Computed values

crystal & case & method & remark & ΔΔE_TS (covered − clean, each vs. gas phase) [eV] \\
\hline
MoCl5(ads) → MoCl4(ads) + Cl(ads) on Mo(110) at an Al precoverage of 14.3 nm⁻² & lateral cell area: 1.12 nm² & r2SCAN+rVV10//rev-vdW-DF2 & the same calculation in rev-vdW-DF2 missed its lab check on clean surfaces' barriers; the clean surface's value is doubtful & 2.09 \\
HCHO* → HCO* + H* on Rh(111) at a MeCp precoverage of 1.9 nm⁻² & lateral cell area: 1.57 nm² & RPBE//rev-vdW-DF2 & the clean surface's cell may differ in width & 0.08 \\
reaction CH3CH2OH* → CH3CHOH* + H* on Ir(111) precovered with 1.9 hfac per nm² & 1.61 nm² cell, hfac: hexafluoroacetylacetonate & rev-vdW-DF2 & this method missed its lab check on clean surfaces' barriers; the barrier may be too high, as the path starts above the reactants' lowest state; the clean surface's cell may differ in width & 0.05 \\
the reaction Ru(hfac)2(CO)2* → Ru(CF3C(O)CC(CF3)O)(hfac)(CO)2* + H* on Ru(0001) precovered with 3.8 NH per nm² & 1.59 nm² cell, hfac: hexafluoroacetylacetonate & RPBE//rev-vdW-DF2 & - & 0.69 \\